| Compound | Symmetry | Case | Method | Remark | Result |
|---|---|---|---|---|---|
| aqueous [Cr(C2H8N2)(H2O)4]³⁺ | - | octahedral, quartet, ligand bound by 2 amine N; ligand, in any protonation state: ethylenediamine | B3LYP-D4/C-PCM with no outer waters | - | distance from the Cr center to the coordinated amine nitrogen 2.053 Å; shortest bond distance between chromium and an aqua ligand 2.008 Å; longest Cr–OH2 bond length 2.031 Å |
| Mo((CH3)3CN)2 adsorbed on Si-terminated tetragonal MoSi2(112) | - | - | rev-vdW-DF2 | - | net Bader charge of the adsorbate -1.58 e; ΔWF on adsorption, 1.65 nm² per adsorbate -0.75 eV; harmonic ν_max of the adsorbate 3015 cm⁻¹ |
| non-crystalline In-Ga oxide of metal composition In:Ga = 1:2 | - | O atom (bonded to 2 In and 1 Ga; 3.65 Å from the defect) at interstitial H (charge -1; as a hydroxyl; nearest metals Ga at 2.5 Å, In at 2.6 Å, Ga at 2.7 Å, In at 2.7 Å and In at 3.5 Å) | DFT (r2SCAN) | such values missed their lab check; a learned potential made the glass; metals trap two of the electrons, and in HSE06 such forms are almost never as stable as charge +1; includes a lasting rearrangement of the glass | NQCC C_Q for ¹⁷O 4.35 MHz; EFG asymmetry parameter η 0.69 |
| N on O's site in amorphous Ga-Zn oxide (Ga:Zn = 2:1) | - | at an O site originally bonded to Ga at 1.85 Å, Ga at 1.92 Å, Zn at 2.20 Å, Zn at 2.24 Å | hybrid DFT (HSE06) | a learned potential made the glass; not checked against measurements, and a related check on crystals missed; a single hole may be bound too weakly; one site in one model; may include the glass's own relaxation | (0/+1) donor level below the conduction band 1.57 eV; (-1/0) acceptor level below the conduction band 1.38 eV; (0/+1) donor level above the valence band 1.70 eV; (-1/0) acceptor level above the valence band 1.89 eV |
| Si(111), with one H on each top Si atom | - | etch step (*Si)3SiF + H2O(g) → (*Si)2SiF(OH) + *SiH (H2O breaking the Si-Si back bond), 1.15 nm² cell | transition-state theory on HSE06-D3(BJ)//r2SCAN+rVV10 | r2SCAN+rVV10 missed its lab check on barriers | log10 of the rate per empty site in s⁻¹ for gas-phase reactant at 1 Torr crossing the barrier at 25 °C -23.4; log10 of the rate per empty site in s⁻¹ for gas-phase reactant at 1 Torr crossing the barrier at 250 °C -12.4; log10 of the rate per empty site in s⁻¹ for gas-phase reactant at 1 Torr crossing the barrier at 600 °C -6.4; log10 k (k in s⁻¹) at 25 °C, starting from the adsorbed state -17.2; log10 k (k in s⁻¹) at 250 °C, starting from the adsorbed state -5.3 |
| S substituting for Si at the coincidence interface of tetragonal MoSi2(110) with Ta-terminated WC-type TaN(0001) | - | one solute atom per 0.71 nm², matched at 4:9 surface cells, rotated by 0.1°, TaN strained by 2.8% and 2.5% | DFT-PBEsol | the same calculation in r2SCAN missed its lab check; an idealized interface, with no sites tried inside the TaN; the conductor would break within itself first | Rice-Wang ΔW_sep per solute, solute retained on the cleaved MoSi2 surface (< 0 embrittling) -1.04 eV |
| cubic gallium phosphide GaP | F-43m, no. 216 | Bi_P at the (111) CTB, rotation twin, q = 0 | r2SCAN (VASP) | not checked against measurements | ΔE_seg (site adjacent to the fault plane, nearest position, negative = segregation favored) -0.045 eV |
| bare (-111) surface of monoclinic HfO2 | - | surface Hf atom (bonded to 6 O, and to F of the adsorbate; 1.2 Å below the adsorbate-free surface's top heavy atom; one of 3 alike) beside reacted MoF6 (split into F5Mo (on Hf and O) and F (on Hf)), adsorbed at a surface density of 0.76 × 10¹⁴ per cm² | HSE06 ΔSCF on r2SCAN+rVV10 geometries | its lab check passed, but had no case like this; other products may be lower; less sure for a transition metal in a compound | ΔEB(Hf 4f7/2) relative to the substrate line 0.08 eV |
| Y2Si2O7 in non-crystalline form | - | reaction Si-O + H2O → Si-OH + H-O of one molecule with one Si-O bond, one scissile bond (1.57 Å, chosen for a low TS), attacked Si center bound to 4 O, leaving-group O to 1 Si and 1 Y at 139° to the scissile bond | transition-state theory on r2SCAN+rVV10 | not checked against measurements; a learned potential made the glass; other bonds change too; the search is unsure in glasses with a metal; the highest of 2 saddles; rough, as the saddle's unstable mode wasn't resolved; the attacked bond doesn't fully break; includes a lasting rearrangement of the glass; a higher saddle may lie on the way; no tunnelling or back reaction | log10(r/s⁻¹) for the per-bond rate r at 400 °C and an equilibrium gas pressure of 1 bar 4.2; log10(r/s⁻¹) for the per-bond rate r at 900 °C and an equilibrium gas pressure of 1 bar 4.5 |
| short-circuited Rh/PbTiO3/Rh heterostructure (tetragonal P4mm film, all layers (001)-oriented) | - | 17 cation planes thick, ending in TiO2, fcc Rh strained to fit the film, abrupt single-domain model | LDA on r2SCAN+rVV10 geometries | not checked against measurements; carriers spilled into the film in r2SCAN+rVV10, so barriers and fields reflect a pinned band edge, not the interface | out-of-plane E-field in the film (negative if depolarizing) -2.4 MV/cm |
| the aqueous cleavage of the Si-H bond of Si(OH)2F-H by HF | - | 3 further explicit waters, etchant at 1 mol/L, associative path | ωB97M-V/SMD//B3LYP-D4 | this method missed its lab check | ΔG‡(25 °C, largest rise from reactants or any earlier minimum) 71.2 kJ/mol; log10 of the per-bond transition state theory rate in s⁻¹ at 25 °C in 1 M etchant 0.3; log k2 (Eyring, per bond, k2 in M⁻¹ s⁻¹, 25 °C, infinite dilution) 0.3 |
| Ta2N | P-31m | Cu migration by the vacancy mechanism, on Ta's site, paired with a vacancy of Ta | PBEsol on r2SCAN geometries | not checked against measurements; activation energies built on it missed their lab check | migration barrier within the (001) plane 3.28 eV; upper-bound activation energy for migration in three dimensions 3.40 eV; peak energy of the highest impurity–vacancy exchange step, measured from the most strongly bound impurity–vacancy pair 3.23 eV |
| isolated Sb atom on free-standing monolayer 1H-MoS2 containing a tilt grain boundary of misorientation angle 21.8° made of 5- and 7-membered rings with Mo-Mo homoelemental bonds | - | - | rev-vdW-DF2 on r2SCAN+rVV10 geometries | not checked against measurements; the saddle is unconfirmed | through-sheet diffusion barrier from where the atom lands 2.43 eV |
| gallium arsenide GaAs | - | Ru atom occupying a Ga lattice site, best-case growth conditions for incorporation, μ_Ru = -0.43 eV and μ_Ga = -0.45 eV with the elemental standard states as zero | r2SCAN with HSE06 band edges | the defect may not keep this charge in a larger cell; not checked against measurements | formation energy (charge -2, Fermi level at VBM) 5.19 eV |
| cubic intermetallic Li2AuGa | F-43m, no. 216 | orientation-averaged, single crystal, diffuse surface scattering (p = 0) | RPBE + a Boltzmann size-effect model | not checked against measurements; its bulk resistivity comes from a calculation that missed its lab check | 295 K resistivity of a square nanowire, 5 nm × 5 nm cross-section 28.9 μΩ·cm; 295 K resistivity of a square nanowire, 10 nm × 10 nm cross-section 19.6 μΩ·cm; 295 K resistivity of a square nanowire, 20 nm × 20 nm cross-section 15.0 μΩ·cm; 295 K resistivity of a square nanowire, 50 nm × 50 nm cross-section 12.3 μΩ·cm |
| gaseous SiHFClI | - | name: chlorofluoroiodosilane | binary-encounter-Bethe (BEB) theory on Hartree-Fock orbitals with an ωB97M-V threshold | not checked against measurements | kiz (Maxwellian, Te = 2 eV) 3.6e-16 m³/s; kiz (Maxwellian, Te = 3 eV) 2.9e-15 m³/s; kiz (Maxwellian, Te = 5 eV) 1.8e-14 m³/s; kiz (Maxwellian, Te = 10 eV) 8.7e-14 m³/s |